| Crystal | Space group | Functional | Remark | Ag₃SbO₄–Na₃SbO₄ mixing energy (P4122 endmembers as reference) [meV atom⁻¹] |
|---|---|---|---|---|
| Na₇Ag₅Sb₄O₁₆ | #3 | DFT-HSE06 | doubtful: the cell and its end members may not have kept one structure | -14.48 |